DFT results

HSE run on MgCd2S3, (10-10)-oriented film, slab thickness ca. 10 Å, Miller indices {211} referred to the underlying cubic lattice finished: ionization potential = 5.6 eV
OFR2 run on LaGaAl3 (I4mm), neutral Al vacancy (4-fold site), 45-atom cell, from the pure elements (remark: doubtful: it includes the strain energy of another functional's geometry) finished: formation energy = 0.8 eV